Crystal & Case & Method & Remark & Log10 of the net rate per site in s⁻¹, ignoring competing reactions (150 °C) & Log10 of the net rate per site in s⁻¹, ignoring competing reactions (250 °C) & Log10 of the net rate per site in s⁻¹, ignoring competing reactions (350 °C) \\
\hline
bare Ru(0001) & reaction Ru(cymene)(chd) → Ru(cymene)* + chd* (Ru(cymene)(chd) = (1,3-cyclohexadiene)(p-cymene)ruthenium) at a full inhibitor layer of (dimethylamino)trimethylsilane (bound by SiMe3(NMe2) → SiC5H14N* + ½ H2; 1.9 per nm²), less one molecule per cell,, 1.57 nm² cell, gas at 10 Pa & transition-state theory on optB88-vdW//r2SCAN+rVV10 & not checked against measurements; a spectator ligand has slipped on or left its metal; an unconfirmed saddle; the product can fall back, so it assumes a further step that takes 1 s; with estimated vibrations & -3.3 & -2.5 & -2.2 \\